Calculated properties

r2SCAN+rVV10 run on methylated amorphous SiO₂ with 2.8 Si-CH₃/nm² and 1.4 OH/nm² (model of SiOCH), reaction OH* + PhPO3H2 → C6H6O3P* + H2O (PhPO3H2 = phenylphosphonic acid), 1.45 nm² supercell (remark: this method missed its lab check on barriers; one patch of a glass that a learned potential made; the slab may have a lower form) finished: E_TS − E_IS, with the adsorbed state as initial state (IS) = 1.94 eV, TS energy relative to separated reactants = 0.51 eV
r2SCAN run on silicon, v_Si–As_Si complex, total magnetization (μB): 0 for q = +1, 1 for q = 0 (remark: this method missed its lab check) finished: donor level (+1/0) above E_v = 0.06 eV, donor ionization energy (+1/0) = 0.72 eV